Computed values

We ran PBEsol on HSE06 geometries on an Ir-for-Al substitution in α-Al2O3 (charge +3, spin 3/2, about C3 symmetry, nucleus: Ir with 6 O at 1.87 to 1.94 Å, part of the defect and with the most spin) (remark: transition-metal guests' couplings missed their lab check; much of the isotropic part may be the PAW potential's error; the PAW potential made test molecules' isotropic parts too large; the orbital term is left out, and may be large; the isotropic part lacks core polarization) and found that its ¹⁹³Ir isotropic hyperfine coupling constant A_iso is -44.4 MHz.